| Formula | Symmetry | Case | Theory | Remark | κ_lat(200 K) [W/m·K] | κ_lat(400 K) [W/m·K] | κ_lat(600 K) [W/m·K] |
|---|---|---|---|---|---|---|---|
| zinc-blende GeSi | F-43m | Au on Ge's site, ordered model, charge +1, no free-carrier scattering, 1e20 defects/cm³ | r2SCAN + T-matrix and Boltzmann transport | this method missed its lab check on dopants that give free carriers; rough, as its electronic state depends on the k-points; the real, disordered material conducts heat much less well | 24.3 | 17.9 | 14.8 |
| 4H-CSi | P6_3mc | Fe_C defect, 4H stacking, cubic-like k site of C, charge +1, 1 unpaired electron, Fe relaxed away from the site like an interstitial beside a vacancy, free-carrier–phonon scattering omitted, defect density 1×10²⁰ cm⁻³, averaged over crystal directions | PBEsol (partly with r2SCAN force constants) + T-matrix and Boltzmann transport | the same calculation in r2SCAN missed its lab check on dopants that give free carriers; the defect's scattering is probably a little low; leaves out scattering by the defect's spin or reorientation; may not be converged in the phonon mesh; from a small supercell, whose images affect the defect strongly | 181 | 93.4 | 68.1 |